Computed values

| Formula | Space group | Case | Theory | Result |
|---|---|---|---|---|
| GdPdAl | P-62m | (10-10) surface, 6.2 Å film | optPBE-vdW | spin polarization ratio near the Fermi energy -47.44 %; highest spin moment of any atom 6.772 Bohr magnetons |
| Mo4S7Te | Cm | - | r2SCAN+D3(BJ) | unit-cell parameter a 26.02 Å; b 3.212 Å; lattice constant c 5.545 Å |